Simulation summary

Ti2SiGe (space group Pmn21), (100) surface, 3.7 Å film; rSCAN; WF: 4.45 eV
LaMnAs, (100) film, about 8 Å thick (on the ordered crystal's own axes), with Y for the outermost La; DFT-r2SCAN; density of electronic states g(E) within roughly 0.2 eV on either side of the Fermi level: 0.856 states/eV per atom; spin polarisation near the Fermi level: -30.07 %; largest atomic spin magnetic moment: 2.595 μB
HfZr2TiO8 (space group Pmm2); r2SCAN+D3(BJ)-ATM; ⟨ε∞⟩: 5.614
HfTiV2O8 (space group P2); DFT-PBE; V/N: 12.0 Å³ per atom
WMoSe2Te2 (space group P3m1); DFT-HSE06; computed widest band gap in the vicinity of the Fermi level: 1.156 eV; computed HOMO-LUMO gap: 1.156 eV
Al3PAs2 (space group P3m1), (11-20) surface, 6.0 Å thick film; r2SCAN+D3(BJ) (remark: doubtful: it includes the strain energy of another functional's geometry); surface formation energy: 1.10 J/m^2
YScAlN3 (space group P3m1); DFT-HSE06; computed widest band gap in the vicinity of the Fermi level: 1.371 eV; computed HOMO-LUMO gap: 1.371 eV
Cd4SnSiO8 (space group F-43m); DFT-PBEsol; crystal density: 6.685 g/cm^3; mean NN distance: 1.947 Å; length of lattice vector a: 8.962 Å; average bond length from Sn to its 4 closest atoms: 1.966 Å; average bond length from Si to its 4 closest atoms: 1.682 Å
PdAu (space group Pm-3m); DFT-PBE; ΔEf: -0.07 eV/atom
Hf4GeSiN8 (space group C2/m); DFT-PBEsol; average bond length from Ge to its 4 closest atoms: 2.048 Å; average bond length from Hf to its 4 closest atoms: 2.095 Å
SrSi6 (space group Cmcm); PW91; ΔEf: -0.11 eV/atom
LiCrRu2 (space group Fm-3m), Ru-site Ni, 1 in every 16 substituted; DFT-PBE; density of electronic states g(E) within roughly 0.4 eV on either side of the Fermi level: 0.777 states/eV per atom
Si3C2Ge (space group I-4m2), N substituting for C, 1 in 10; DFT-PBEsol; substitution energy: -0.08 eV
BaGa2H2 (space group P-3m1); PBEsol+D3; density of electronic states g(E) within roughly 0.4 eV on either side of the Fermi level: 0.072 states/eV per atom
ε-titanium(II) oxide, Ti-site Zr (6-fold site), 1 in every 18 substituted; DFT-PBE; density of electronic states g(E) within roughly 0.4 eV on either side of the Fermi level: 0.205 states/eV per atom
SnSiGe (space group Cm); PET-OMAD-S (machine-learned potential); energy of mixing ΔE_mix (reference states: SnSi2 and SnGe2, both in space group C2/m): 6.581 meV per atom